Simulation summary

formula	space group	case	functional	calculated widest gap near the Fermi level [eV]	calculated gap between filled and empty levels [eV]	experimental value
ordered Mg0.75Zn0.25F2	Immm, no. 71	-	PBE0@PBE	8.975	8.975	-
InGaO3	Cm	neutral In-on-Ga antisite (6-fold site), 30-atom cell	DFT (PBEsol)	1.460	1.460	undoped InGaO3 (β-Ga2O3 type, C2/m): band gap = 3.3 eV (approximate)
B1 AlN	-	Ga on the Al site, 1 out of 16	PBE0@PBE	5.784	5.784	undoped AlN (phase not stated): band gap = 6.2 eV (extrapolated to 0 K, Varshni fit)
CdHgZnS3	P3m1, no. 156	-	PBEsol+D3(BJ)	0.321	0.321	-